| compound | symmetry | theory | result |
|---|---|---|---|
| Bi2ClInSe4 | #12 | HSE06 hybrid DFT | computed least direct gap 1.96 eV |
| BiI3-type vanadium tribromide | - | r2SCAN+rVV10 | computed least direct gap 0.77 eV |
| lanthanum silver cadmium telluride LaAgCd2Te4 | #156 | HSE06 hybrid DFT | computed least direct gap 1.80 eV |
| Cs-Mg-Bi compound CsMgBi | #129 | HSEsol | computed least direct gap 1.20 eV; density 5.45 g/cm³ |
| calcium zinc selenide CaZnSe2 | #122 | HSEsol | computed least direct gap 2.59 eV; density 4.36 g/cm³; energy above competing phases 190 meV/atom |
| barium calcium manganese arsenide BaCaMn2As4 | #31 | r2SCAN meta-GGA | computed least direct gap 0.42 eV |
| cesium palladium hydride Cs2PdH4 | #136 | HSE06 hybrid DFT | computed least direct gap 4.19 eV |
| cesium potassium gold antimonide Cs2K2AuSb | #187 | HSE06 hybrid DFT | computed least direct gap 1.23 eV |
| LuF3 | Pnma | HSE06 hybrid DFT | computed least direct gap 10.02 eV |
| β-titanium(III) bromide | - | r2SCAN+rVV10 | computed least direct gap 0.56 eV |
| CsRbAu2Cl6 | I-4m2 | HSE06 hybrid DFT | computed least direct gap 0.89 eV |
| rubidium sodium palladium hydride RbNaPdH2 | #107 | HSE06 hybrid DFT | computed least direct gap 1.47 eV |